Simulation summary

PBEsol+D3 predicts that Na5PS (P4/mmm) has a formation enthalpy of -0.7 eV per atom.
HSE06 hybrid DFT predicts that Ga2Al2P3As (Fmm2) has a calculated energy band gap of 2.1 eV.
HSE06 hybrid DFT predicts that Cs2TeBr3Cl3 (Cm) has a minimum optical phonon frequency ω_min at the Γ point (imaginary modes negative) of 18.19 cm-1.
r2SCAN+D3(BJ) predicts that AsGaO2S (P4mm) has a formation enthalpy of -1.1 eV per atom.
DFT (PBEsol) predicts that Ta2NbRh (P4/mmm) has a mean atomic volume of 16 Å³/atom.
HSE06 hybrid DFT gives SrGa2Se2Te2 (Cccm) (remark: without LO-TO splitting) a highest optical phonon frequency at Γ of 269 cm-1.
r2SCAN meta-GGA predicts that AgInSn2 (P4/mmm) (sheared by +6.75% between the [100] and [001] axes) has a DOS near E_F (about ±0.2 eV) of 0.386 states/eV per atom, a Fermi-surface average of v_F of 9.624 10⁵ m/s and a shear stress of 0.506 GPa.
DD-RSH-CAM predicts that Sr2NCl (R-3m) has a calculated E_g (direct) of 3.752 eV.
HSE06+D3(BJ) predicts that WMo3S8 (P-6m2) has a mean atomic volume of 17 Å³/atom.
DFT (PBEsol) gives AuSn2Sb (R-3m) (+1% biaxial strain in the (0001) plane) a DOS near E_F (about ±0.2 eV) of 0.471 states/eV per atom, a Fermi-surface average of v_F of 9.307 10⁵ m/s, a strain-induced change in total energy of 0.406 meV atom⁻¹ and a mean in-plane stress (negative in compression) of 0.207 GPa.
SOGGA predicts that CaGa2P2O7 (R32) (remark: doubtful: it includes the strain energy of another functional's geometry) has a formation enthalpy of -2.0 eV per atom.
HSE06 hybrid DFT predicts that Ru3As2 (P-3m1) has a DOS near E_F (about ±0.2 eV) of 0.367 states/eV per atom.